Simulation summary

MoCl<sub>5</sub> on bare wurtzite-structured ZnO(10-10), non-dissociative adsorption, θ = 0.75 nm⁻² | r2SCAN+rVV10 (remark: a bond of the surface opens) | length of the shortest adsorbate-to-surface Cl-Zn bond: 2.24 Å | length of the shortest adsorbate-to-surface Mo-O bond: 1.85 Å | largest change in Mo-Cl bond length on adsorption: 0.367 Å